Tutton salt Tl2Cu(SO4)2·6H2O | r²SCAN | elastic tensor component C44 9.1 GPa | elastic tensor component C55 15.1 GPa | elastic tensor component C66 5.9 GPa | elastic tensor component C15 -7.5 GPa | elastic tensor component C25 0.7 GPa | elastic tensor component C35 -3.4 GPa
CaHfNi4Si4 in P4/mmm | r²SCAN | elastic tensor component C11 239 GPa | elastic tensor component C12 71.0 GPa | elastic tensor component C13 116 GPa | elastic tensor component C33 217 GPa | elastic tensor component C44 89.2 GPa | elastic tensor component C66 55.5 GPa
tetragonal V5SiB2 in I4/mcm | r²SCAN | elastic tensor component C11 509 GPa | elastic tensor component C12 104 GPa | elastic tensor component C13 123 GPa | elastic tensor component C33 441 GPa | elastic tensor component C44 195 GPa | elastic tensor component C66 172 GPa
Zr3NbBi in C2/m | r²SCAN | elastic tensor component C11 161 GPa | elastic tensor component C12 60.8 GPa | elastic tensor component C13 69.0 GPa | elastic tensor component C22 161 GPa | elastic tensor component C23 86.6 GPa | elastic tensor component C33 156 GPa
cubic GaAuHf in F-43m | r²SCAN | elastic tensor component C11 187 GPa | elastic tensor component C12 111 GPa | elastic tensor component C44 76.7 GPa
PdCu2Ag in Cmmm | r²SCAN | elastic tensor component C44 87.8 GPa | elastic tensor component C55 54.3 GPa | elastic tensor component C66 87.0 GPa
orthorhombic EuSeO3Cl in Pnma | r²SCAN | elastic tensor component C11 34.6 GPa | elastic tensor component C12 11.5 GPa | elastic tensor component C13 34.6 GPa | elastic tensor component C22 142 GPa | elastic tensor component C23 23.2 GPa | elastic tensor component C33 99.5 GPa
orthorhombic RuCoMn6 in Cmmm | r²SCAN | elastic tensor component C11 161 GPa | elastic tensor component C12 103 GPa | elastic tensor component C13 98.3 GPa | elastic tensor component C22 212 GPa | elastic tensor component C23 39.4 GPa | elastic tensor component C33 205 GPa
triclinic C24H22O4 in P-1 | r2SCAN+rVV10 | elastic tensor component C24 15.9 GPa | elastic tensor component C25 6.1 GPa | elastic tensor component C26 4.6 GPa | elastic tensor component C34 5.3 GPa | elastic tensor component C35 1.8 GPa | elastic tensor component C36 2.9 GPa
monoclinic AlMg3Ca6 in P2_1/m | r²SCAN | elastic tensor component C11 46.1 GPa | elastic tensor component C12 16.1 GPa | elastic tensor component C13 12.0 GPa | elastic tensor component C22 52.8 GPa | elastic tensor component C23 13.5 GPa | elastic tensor component C33 42.9 GPa
monoclinic Mo4Nd2BaO16 in C2/c | r²SCAN | elastic tensor component C44 27.4 GPa | elastic tensor component C55 24.7 GPa | elastic tensor component C66 33.3 GPa | elastic tensor component C15 -10.6 GPa | elastic tensor component C25 2.3 GPa | elastic tensor component C35 3.8 GPa
triclinic BeLiBO3 in P-1 | r²SCAN | elastic tensor component C45 -4.5 GPa | elastic tensor component C46 -17.9 GPa | elastic tensor component C56 -1.0 GPa
hexagonal Nb3MnS6 in P6_322 | r²SCAN | elastic tensor component C11 199 GPa | elastic tensor component C12 56.9 GPa | elastic tensor component C13 28.4 GPa | elastic tensor component C33 99.8 GPa | elastic tensor component C44 37.3 GPa
Sc4HfAu5 in P4/mmm | r²SCAN | elastic tensor component C11 156 GPa | elastic tensor component C12 102 GPa | elastic tensor component C13 105 GPa | elastic tensor component C33 158 GPa | elastic tensor component C44 53.9 GPa | elastic tensor component C66 52.7 GPa
tetragonal Bi4InAg3Sr2 in P-4m2 | r2SCAN+rVV10 (remark: elastically unstable) | elastic tensor component C11 53.1 GPa | elastic tensor component C12 54.4 GPa | elastic tensor component C13 38.4 GPa | elastic tensor component C33 67.8 GPa | elastic tensor component C44 9.3 GPa | elastic tensor component C66 8.1 GPa
monoclinic NbTiS4 in C2/m | r2SCAN+rVV10 | elastic tensor component C11 51.6 GPa | elastic tensor component C12 11.3 GPa | elastic tensor component C13 33.8 GPa | elastic tensor component C22 172 GPa | elastic tensor component C23 32.4 GPa | elastic tensor component C33 117 GPa
orthorhombic Ba(OH)2·3H2O in Pnma | r2SCAN+rVV10 | elastic tensor component C11 63.1 GPa | elastic tensor component C12 33.7 GPa | elastic tensor component C13 25.8 GPa | elastic tensor component C22 51.4 GPa | elastic tensor component C23 26.0 GPa | elastic tensor component C33 57.6 GPa
tetragonal Al2AuBaSi in I4mm | r²SCAN | elastic tensor component C11 116 GPa | elastic tensor component C12 54.4 GPa | elastic tensor component C13 50.7 GPa | elastic tensor component C33 104 GPa | elastic tensor component C44 59.0 GPa | elastic tensor component C66 49.6 GPa
weberite-type La3TaO7 in Cmcm | r²SCAN | elastic tensor component C44 93.9 GPa | elastic tensor component C55 71.5 GPa | elastic tensor component C66 68.5 GPa
tetragonal Ir4Ca2Ge3Sb in P-4m2 | r²SCAN | elastic tensor component C11 181 GPa | elastic tensor component C12 121 GPa | elastic tensor component C13 120 GPa | elastic tensor component C33 205 GPa | elastic tensor component C44 44.7 GPa | elastic tensor component C66 57.9 GPa
orthorhombic RuCr2MnO8 in Cmmm | r2SCAN+U | elastic tensor component C11 522 GPa | elastic tensor component C12 23.4 GPa | elastic tensor component C13 156 GPa | elastic tensor component C22 426 GPa | elastic tensor component C23 158 GPa | elastic tensor component C33 474 GPa
monoclinic Ni2Y3La2 in C2/m | r²SCAN | elastic tensor component C44 17.1 GPa | elastic tensor component C55 18.6 GPa | elastic tensor component C66 18.4 GPa | elastic tensor component C15 1.3 GPa | elastic tensor component C25 -3.2 GPa | elastic tensor component C35 -7.2 GPa
monoclinic Ag5YSr2S6 in C2/m | r²SCAN | elastic tensor component C11 93.9 GPa | elastic tensor component C12 41.6 GPa | elastic tensor component C13 48.2 GPa | elastic tensor component C22 99.7 GPa | elastic tensor component C23 38.6 GPa | elastic tensor component C33 111 GPa
orthorhombic digallium trisulfide in Imm2 | r²SCAN | elastic tensor component C11 117 GPa | elastic tensor component C12 3.5 GPa | elastic tensor component C13 20.7 GPa | elastic tensor component C22 79.9 GPa | elastic tensor component C23 22.5 GPa | elastic tensor component C33 49.6 GPa